crystal & space group & theory & result \\
\hline
intermetallic Mg3Ni2 & #136 & r2SCAN meta-GGA & total magnetic moment per atom 0.00 μB per atom \\
NiSnF8 & Imm2 & HSE06 hybrid DFT & computed E_g^dir 2.73 eV; computed SOC-corrected band gap 2.46 eV \\